{"formula": "CsInMoWO₈", "sg": "P3m1, #156", "case": "neutral V(O) center (site 2 of 4), 36-atom supercell", "xc": "PBE", "average outward movement of the atoms coordinating the defect site [Å]": 0.264, "maximum host-atom displacement [Å]": 0.264}
{"formula": "ordered WS₁.₅Se₀.₅", "sg": "Pm, #6", "case": "two-dimensional crystal, number of layers: 2", "xc": "LDA", "directional harmonic mean hole mass ⟨1/m_h*⟩⁻¹ [m0]": 0.920}
{"formula": "rock-salt silicon carbide", "case": "(001)-oriented surface, 12.2-Å-thick slab", "experiment": "SiC (hexagonal, P63mc): mean surface energy 3 J/m²", "xc": "PBE+D3", "remark": "doubtful: it includes the strain energy of another functional's geometry", "γ_surf [J/m²]": 1.77}
{"formula": "ordered Ge₀.₅Si₀.₅S₂", "sg": "I4̄, #82", "case": "Ga(Ge) center, substituted fraction x = 1/5", "xc": "MACE-MPA-0 (machine-learned potential)", "energy of substitution [eV]": -0.28}